CsMg4PAs2 in P4/mmm, -2% equibiaxial strain in (100) by DFT-r2SCAN → calculated band gap 1.6 eV
Al2TaC3 in P-3m1, same cell size and shape as Zr2TaC3 by DFT-r2SCAN → calculated band gap 0.0 eV
Ag4ZrTe3S in Cm, same cell size and shape as Ag4TiTe3S by DFT-r2SCAN → calculated band gap 1.7 eV
VMnAl2 in F-43m, -1% [110] uniaxial strain by DFT-HSE06 → calculated band gap 0.4 eV